Task: estimate the HSEsol+SOC result for Cu2Ag5 in C2/m (on the lattice of Pt2Ag5).
Answer: DOS near EF (about ±0.2 eV) 0.225 states/eV per atom

Task: estimate the MS2 result for Cu₆PdRh in P4/mmm (fixed RhNiCu₆ cell) (remark: doubtful).
Answer: DOS near EF (about ±0.2 eV) 0.665 states/eV per atom

Task: estimate the r²SCAN+SOC result for AlCu in Pm.
Answer: DOS near EF (about ±0.2 eV) 0.264 states/eV per atom

Q: What does WC give for MgIrZn2 in I-4m2?
A: The DOS near EF (about ±0.2 eV) is 0.359 states/eV per atom and the ⟨vF⟩ is 6.491 10⁵ m/s.

Task: estimate the GGA-PBEsol result for MnPdLaGe₂ in I4̄m2 (10 GPa).
Answer: DOS near EF (about ±0.2 eV) 0.588 states/eV per atom, spin polarisation near the Fermi level -0.56 % and largest on-site spin moment 3.127 μB

Task: estimate the LDA result for ordered In₀.₅Al₀.₅ in Cmcm (remark: doubtful).
Answer: DOS near EF (about ±0.2 eV) 0.402 states/eV per atom

Task: estimate the LDA result for Mo₂W₅Nb in I4/mmm.
Answer: DOS near EF (about ±0.2 eV) 0.514 states/eV per atom

Q: What does LAK give for GaCuBaSi₂ in I4̄m2?
A: The DOS near EF (about ±0.2 eV) is 0.187 states/eV per atom.

Q: What does HISS+SOC give for TaWIr6 in P-6m2?
A: The DOS near EF (about ±0.2 eV) is 0.304 states/eV per atom.

Q: What does HSE give for AuCaGe in P6₃/mmc (fixed CaPtGe cell)?
A: The DOS near EF (about ±0.2 eV) is 0.615 states/eV per atom.

Q: What does HSE give for AlAg₆Mg in P4/mmm?
A: The DOS near EF (about ±0.2 eV) is 0.289 states/eV per atom.

Task: estimate the GGA-PBEsol result for Zr₄SiC₂S in P6̄m2.
Answer: DOS near EF (about ±0.2 eV) 0.335 states/eV per atom, GH 112.0 GPa, Hill-averaged Young's modulus 275.5 GPa, elastic stiffness coefficient c11 292.8 GPa, elastic stiffness coefficient c12 96.72 GPa and elastic stiffness coefficient c13 110.5 GPa